DFT results

SiO2 on Si(001) (model 2), Si atom (bonded to 1 H at 1.49 Å and 3 Si at 2.36 to 2.39 Å; bonded to the added H; 2.5 Å into the Si from the interface) at a regular Si-Si bond with added 2 H (charge 0; 1.3 Å into the Si from the interface) in a stack by PBEsol ΔSCF on HSE06 geometries (remark: atoms' shifts narrowly missed their lab check; one small model of the interface; atoms move off their sites; the named bond stays whole, and another breaks; the frozen core made Si's shifts 12% too large in test molecules) → silicon 2p core-electron binding energy relative to its average inside the Si with the defect absent 0.10 eV, Si 2p binding energy shift due to initial-state effects, relative to the line averaged over the silicon interior before the defect is introduced -0.09 eV, screening contribution to the Si 2p binding-energy shift with respect to the average inside the silicon without the defect 0.19 eV
silicon-I, selenium at a substitutional site neighboring zinc at a substitutional site, charge 0, atom: Si with 3 Si at 2.35 to 2.36 Å and 1 Se at 2.45 Å, 2.4 Å from the defect by HSE06 ΔSCF on r²SCAN geometries (remark: such values missed their lab check; one k-point can split like atoms by about 0.3 eV; the frozen core may make Si's shifts 10 to 20% too large) → Si 2p core-level shift (CLS) referenced to the ideal bulk crystal 0.94 eV
4H-SiC slab with SiO2-covered polar surfaces, Si atom (bonded to 4 O at 1.58 to 1.89 Å; 3.2 Å from the defect's centre; 2.3 Å into the amorphous SiO2 from the interface at the C face (000-1) of 4H-SiC) at an O vacancy (charge +2; 3.8 Å into the amorphous SiO2 from the interface at the C face (000-1) of 4H-SiC) in a stack by HSE06 ΔSCF (remark: atoms' shifts narrowly missed their lab check; one small model of the interface; atoms move off their sites; the frozen core made Si's shifts 12% too large in test molecules) → Si 2p core-level shift (CLS) referenced to the same atom in the defect-free cell 1.82 eV